A15 V3Ge (No. 223)
functional: PBEsol
formation energy from the elements: -0.39 eV atom⁻¹
lab value: formation enthalpy = -0.3659 eV/atom (cubic, 298 K)